First-principles data

* Si(100)-(2×1), with one H on each dimer atom, band of the C-C stretch of CH3 bonded to C (mixed with the rock of CH3 bonded to C; bend of CH bonded to two C and Ru; the lower in wavenumber of 2 such; one mode per cell) at the reacting site after the step Si-H* + Ru(EtCp)(dmpd) → Si-Ru(EtCp)* + Hdmpd (dmpd = 2,4-dimethylpentadienyl), 1.2 nm² cell: rev-vdW-DF2 (remark: the product may have lower forms) mean bond distance of the stretching bonds 1.527 Å
* hydroxylated monoclinic HfO2(001), with 7.6 bridging OH per nm², band of the antisymmetric Mo-O stretch of O bonded to two Hf and Mo (mixed with the symmetric Hf-O stretch of O bonded to two Hf and Mo; the lower in wavenumber of 2 such; one mode per cell) at the reacting site after the step O-H* + O-MoO2Cl* → (O)2MoO2* + HCl (earlier: MoO2Cl2 binds at O-H and loses Cl as HCl), 1.1 nm² cell: r²SCAN+rVV10 (remark: the product may have lower forms) mean bond distance of the stretching bonds 1.981 Å, interatomic force constant along the bond axis, from the Cartesian Hessian 9.7 eV/Å²